formula & case & theory & remark & result \\
\hline
Ru(acac)2(CO)2 adsorbed on Ru(0001) precovered with 15.7 Zn per nm² & 1.59 nm² cell, acac: acetylacetonate & RPBE//rev-vdW-DF2 & the same calculation in rev-vdW-DF2 missed its lab check on clean surfaces & adsorption energy E_ads (negative = bound) 0.30 eV \\
Al(CH3)3(ads) on Al-precovered Mo(321) with an Al areal density of 5.4 × 10^14 cm⁻² & 1.11 nm² cell & r2SCAN+rVV10//rev-vdW-DF2 & the same calculation in rev-vdW-DF2 missed its lab check on clean surfaces; an adsorbed state may be short-lived; it may split as it lands & adsorption energy E_ads (negative = bound) -1.85 eV; ΔE_ads relative to the clean surface (positive = weaker adsorption) 0.99 eV \\
IrCp(CO)2 adsorbed on Ir(111) precovered with 7.4 O per nm² & 1.61 nm² cell & rev-vdW-DF2 & this method missed its lab check on clean surfaces & adsorption energy E_ads (negative = bound) -2.33 eV \\